Simulation summary

* monoclinic Na2Fe(O2)(PO4) [P2_1/m]: r²SCAN+U density 3.41 g/cm³, energy above competing phases 84 meV/atom
* monoclinic Na2CdSe2 [P2_1/m]: r²SCAN+rVV10 formation energy -1.06 eV/atom
* tetragonal SrMn2N2 [I4/mmm]: r²SCAN formation energy -0.64 eV/atom
* tetragonal Ra2AcBiO6 [I4/m]: r²SCANh formation energy -2.49 eV/atom